r2SCANh predicts that brownmillerite Sr2In2O5 has a calculated smallest direct gap of 2.21 eV, a calculated band gap with SOC of 2.21 eV, a volumetric mass density of 5.78 g/cm3 and an energy relative to the most stable decomposition products of 45 meV/atom.
HSE gives Ca4 Sb2 Te1 [I-42d] a calculated smallest direct gap of 2.10 eV, a calculated band gap with SOC of 1.68 eV, a volumetric mass density of 4.13 g/cm3 and an energy relative to the most stable decomposition products of -16 meV/atom.